At the PW91 level, LiFe₆Ge₄ [No. 166] shows a net magnetization of 0.82 μB per atom. At the DFT (LDA) level, Cs₈Mg₄Sb₃AsI₄ [No. 1] shows a formation energy of -0.93 eV per atom. According to DFT-r2SCAN, Pd on the Ru site (site 4 of 5) in Ru₉Rh [No. 187] (11.1% Pd doping) has a unit cell dimension a of 2.710 Å, a cell length c of 21.55 Å, an average distance from the impurity site to the 12 nearest atoms of 2.735 Å and a relative change in mean atomic volume of 0.999 %. At the DFT-PBE level, the (10-10) surface of TiS [P63/mmc] (8.5 Å film) shows a D(E) averaged from about 0.2 eV below to about 0.2 eV above E_F of 1.213 states/eV per atom.